amorphous InZnO_x (In/Zn = 1/3), Zn atom (neighbours O at 2.01, 2.04, 2.05 and 2.13 Å; H at 1.76 Å; nearest metal Zn at 2.78 Å; 1.76 Å from the defect) at an O vacancy holding one H (charge +1; as H on metal; the missing O was bonded to 1 In and 3 Zn; nearest metals Zn at 1.8 Å, Zn at 2.0 Å, In at 2.4 Å, Zn at 2.5 Å and Zn at 3.0 Å)
functional: r2SCAN meta-GGA
remark: not checked against measurements; a learned potential made the glass; without the cell's charged background, about 0.2 eV higher per unit of positive charge; with the core hole its sign may differ
initial-state Zn 1s binding-energy shift (relative to its element's mean in the defect-free film): 0.41 eV
initial-state Zn 1s binding-energy shift (relative to the same atom without the defect): 0.82 eV

amorphous In-Zn oxide (In:Zn = 1:5), Zn atom (bonded to 4 O; 2.54 Å from the defect) at interstitial H (charge +1; as a hydroxyl; nearest metals Zn at 2.4 Å, Zn at 2.5 Å, Zn at 2.5 Å, Zn at 2.6 Å and In at 2.7 Å)
functional: r2SCAN meta-GGA
remark: not checked against measurements; a learned potential made the glass; without the cell's charged background, about 0.2 eV higher per unit of positive charge; with the core hole its sign may differ
initial-state Zn 1s binding-energy shift (relative to its element's mean in the defect-free film): -0.25 eV
initial-state Zn 1s binding-energy shift (relative to the same atom without the defect): -0.14 eV

amorphous GaZnO_x (Ga/Zn = 1/2), Zn atom (bonded to 3 O; to 4 O without the defect; 2.74 Å from the defect) at an O vacancy (charge +2; the missing O was bonded to 1 Ga and 3 Zn; nearest metals Zn at 2.5 Å, Zn at 2.7 Å, Zn at 2.8 Å, Zn at 2.9 Å and Ga at 3.0 Å)
functional: r2SCAN meta-GGA
remark: not checked against measurements; a learned potential made the glass; includes a lasting rearrangement of the glass; without the cell's charged background, about 0.2 eV higher per unit of positive charge; with the core hole its sign may differ
initial-state Zn 1s binding-energy shift (relative to its element's mean in the defect-free film): 0.82 eV
initial-state Zn 1s binding-energy shift (relative to the same atom without the defect): 0.52 eV

amorphous Ga-Zn oxide (Ga:Zn = 1:5), Zn atom (bonded to 4 O; to 5 O without the defect; 3.17 Å from the defect) at an O vacancy holding two H (charge +2; as one H on metal and a hydroxyl; the missing O was bonded to 1 Ga and 3 Zn; nearest metals Ga at 1.7 Å, Zn at 2.1 Å, Zn at 2.1 Å, Zn at 2.3 Å and Zn at 3.4 Å)
functional: r2SCAN meta-GGA
remark: not checked against measurements; a learned potential made the glass; without the cell's charged background, about 0.2 eV higher per unit of positive charge; with the core hole its sign may differ
initial-state Zn 1s binding-energy shift (relative to its element's mean in the defect-free film): -0.10 eV
initial-state Zn 1s binding-energy shift (relative to the same atom without the defect): -0.04 eV

amorphous GaZnO_x (Ga/Zn = 1/1), Zn atom (bonded to 4 O; 3.80 Å from the defect) at interstitial H (charge +1; as a hydroxyl; nearest metals Ga at 2.4 Å, Ga at 2.5 Å, Ga at 2.6 Å, Zn at 2.9 Å and Zn at 3.1 Å)
functional: r2SCAN meta-GGA
remark: not checked against measurements; a learned potential made the glass; includes a lasting rearrangement of the glass; without the cell's charged background, about 0.2 eV higher per unit of positive charge; with the core hole its sign may differ
initial-state Zn 1s binding-energy shift (relative to its element's mean in the defect-free film): 0.12 eV
initial-state Zn 1s binding-energy shift (relative to the same atom without the defect): -0.11 eV

amorphous 1:3:6 indium-gallium-zinc oxide, Zn atom (bonded to 4 O; 3.73 Å from the defect) at an O vacancy (charge +2; the missing O was bonded to 1 Ga and 3 Zn; nearest metals Zn at 2.0 Å, Zn at 2.5 Å, Zn at 2.8 Å, Zn at 2.8 Å and Ga at 3.0 Å)
functional: r2SCAN meta-GGA
remark: not checked against measurements; a learned potential made the glass; includes a lasting rearrangement of the glass; without the cell's charged background, about 0.2 eV higher per unit of positive charge; with the core hole its sign may differ
initial-state Zn 1s binding-energy shift (relative to its element's mean in the defect-free film): 0.04 eV
initial-state Zn 1s binding-energy shift (relative to the same atom without the defect): 0.43 eV

amorphous Ga-Zn oxide (Ga:Zn = 2:1), Zn atom (bonded to 4 O; 3.29 Å from the defect) at interstitial H (charge -1; as H on metal; nearest metals Ga at 1.5 Å, Ga at 2.6 Å, Ga at 2.8 Å, Ga at 3.1 Å and Zn at 3.1 Å)
functional: r2SCAN meta-GGA
remark: not checked against measurements; a learned potential made the glass; usually not the lowest form at this charge; includes a lasting rearrangement of the glass; without the cell's charged background, about 0.2 eV higher per unit of positive charge; with the core hole its sign may differ
initial-state Zn 1s binding-energy shift (relative to its element's mean in the defect-free film): -0.05 eV
initial-state Zn 1s binding-energy shift (relative to the same atom without the defect): 0.11 eV

amorphous 1:1:2 indium-gallium-zinc oxide, Zn atom (bonded to 5 O; 3.37 Å from the defect) at an O vacancy (charge +2; the missing O was bonded to 2 In, 1 Ga and 1 Zn; nearest metals In at 2.3 Å, Zn at 2.5 Å, Ga at 2.8 Å, In at 2.8 Å and Ga at 3.0 Å)
functional: r2SCAN meta-GGA
remark: not checked against measurements; a learned potential made the glass; without the cell's charged background, about 0.2 eV higher per unit of positive charge; with the core hole its sign may differ
initial-state Zn 1s binding-energy shift (relative to its element's mean in the defect-free film): -0.20 eV
initial-state Zn 1s binding-energy shift (relative to the same atom without the defect): -0.08 eV

amorphous 1:1:4 indium-gallium-zinc oxide, Zn atom (bonded to 4 O; 2.51 Å from the defect) at an O vacancy with one H 4.2 Å away (charge -1; as H on metal; the missing O was bonded to 4 Zn; the metals nearest to the vacant site are Zn at 1.5 Å, Zn at 1.7 Å, In at 2.1 Å, Zn at 2.7 Å and Zn at 3.3 Å)
functional: r2SCAN meta-GGA
remark: not checked against measurements; a learned potential made the glass; it may ionize in a larger cell; metals trap two of the electrons, and in HSE06 such forms are almost never as stable as charge +1; without the cell's charged background, about 0.2 eV higher per unit of positive charge; with the core hole its sign may differ
initial-state Zn 1s binding-energy shift (relative to its element's mean in the defect-free film): 0.17 eV
initial-state Zn 1s binding-energy shift (relative to the same atom without the defect): 0.07 eV